According to r2SCAN meta-GGA, Cu1 S6 Se1 Sn1 Y3 (P1) (intermediate pair configuration) has a pair interaction energy E_int (negative values indicate attraction) of -0.018 eV.
According to r²SCAN+rVV10+SOC, O8 Pb1 Si1 Sn5 (Imm2) (distant dopant pair) (remark: doubtful: it includes the strain energy of another functional's geometry) has a pair interaction energy E_int (negative values indicate attraction) of -0.085 eV.
According to DFT (PBEsol), Cr9 Li2 Si16 (P1) (distant dopant pair) (remark: doubtful) has a pair interaction energy E_int (negative values indicate attraction) of 0.418 eV.
At the DFT (PBEsol) level, Ni1 Sb7 Te6 (C2/m) (two dopants in close proximity) (remark: doubtful) shows a pair interaction energy E_int (negative values indicate attraction) of -0.210 eV.
According to HSE06 hybrid DFT, Mo6 P1 S7 Sr1 (P1) (two dopants in close proximity) (remark: doubtful: it includes the strain energy of another functional's geometry) has a pair interaction energy E_int (negative values indicate attraction) of -1.245 eV.
According to DFT (PBEsol), Hf2 Mn1 N12 Nb2 Ti7 (Cm) (two dopants in close proximity) (remark: doubtful: the reference from which the result counts may be unsound) has a pair interaction energy E_int (negative values indicate attraction) of 0.121 eV.
At the DFT (PBEsol) level, Cd5 Hg2 In1 S12 Zn4 (P3m1) (distant dopant pair) (remark: doubtful: the reference from which the result counts may be unsound) shows a pair interaction energy E_int (negative values indicate attraction) of 0.035 eV.
At the DFT-LDA level, As8 Ga6 In3 Te1 (Cm) (two dopants in close proximity) (remark: doubtful: it includes the strain energy of another functional's geometry) shows a pair interaction energy E_int (negative values indicate attraction) of 0.260 eV.
According to HSE06 hybrid DFT, As1 Cu2 Hf2 S7 Sc2 (P2_1/m) (intermediate pair configuration) (remark: doubtful: it includes the strain energy of another functional's geometry) has a pair interaction energy E_int (negative values indicate attraction) of -0.481 eV.
According to vdW-DF, Nb5AsTe2 (Pm) (far pair) (remark: doubtful: it includes the strain energy of another functional's geometry) has a pair interaction energy E_int (negative values indicate attraction) of -1.284 eV.
At the HSE06 hybrid DFT level, Hg3 Mg2 Sb1 Te6 Zn2 (P1) (two dopants in close proximity) (remark: doubtful: it includes the strain energy of another functional's geometry) shows a pair interaction energy E_int (negative values indicate attraction) of -0.351 eV.
At the PET-MAD-S 1.6 (machine-learned potential) level, C9 Mo8 Sr1 (R3m) (two dopants in close proximity) shows a pair interaction energy E_int (negative values indicate attraction) of -1.582 eV.
According to HISS, Hf9BiSi5 (Amm2) (middle pair) (remark: doubtful: it includes the strain energy of another functional's geometry) has a pair interaction energy E_int (negative values indicate attraction) of -0.243 eV.
At the DFT (PBEsol) level, Ga9Al16Pb2P18As9 (Cm) (close pair) (remark: doubtful: the cell, or its vacuum, may be too small for this result) shows a pair interaction energy E_int (negative values indicate attraction) of -0.105 eV.
At the SevenNet-l3i5 (machine-learned potential) level, Al25Te2P27 (Cm) (close pair) shows a pair interaction energy E_int (negative values indicate attraction) of 0.093 eV.
At the DFT-LDA level, Rh4LiSn7 (C2/m) (close pair) (remark: doubtful: it includes the strain energy of another functional's geometry) shows a pair interaction energy E_int (negative values indicate attraction) of 0.197 eV.